{"formula": "4H-Cu", "sg": "P63/mmc", "case": "+1.5% uniaxial strain along [11-20]", "xc": "r2SCAN", "remark": "without LO-TO splitting", "top optical phonon [cm⁻¹]": 259}
{"formula": "Cd2SnGeAs4", "sg": "C2, #5", "xc": "HSE06", "calculated band gap [eV]": 0.35}